Calculated properties

| Formula | Symmetry | measured | Theory | Bulk modulus [GPa] |
|---|---|---|---|---|
| In3Y5Ca | P63/mcm, #193 | - | r2SCAN meta-GGA | 53 |
| Bi2LaO4I | P4/mmm, #123 | - | r2SCAN meta-GGA | 66 |
| U (elemental uranium) | Cmcm, #63 | bulk modulus = 115 GPa | r2SCAN meta-GGA | 161 |
| Zn5Mo | Cmmm, #65 | - | r2SCAN meta-GGA | 130 |
| SnBeAsP | Cc, #9 | - | r2SCAN meta-GGA | 73 |
| IrHf2N2 | P-3m1, #164 | - | r2SCAN meta-GGA | 186 |
| YBCO-247 (Ba4Y2Cu7O15) | - | - | r2SCAN meta-GGA | 122 |
| BaPb2Bi2 | R-3m | - | r2SCAN meta-GGA | 28 |